Computed values

* OH-terminated amorphous SiO2 (4.1 OH nm⁻²), band of the O-H stretch of weakly hydrogen-bonded OH bonded to Si (one mode per cell), 1.5 nm² cell: r²SCAN+rVV10 (remark: such values missed their lab check in r2SCAN+rVV10; one small patch, and a learned potential made the glass) harmonic vibrational frequency 3748 cm-1, harmonic wavenumber with deuterium substituted for hydrogen 2729 cm-1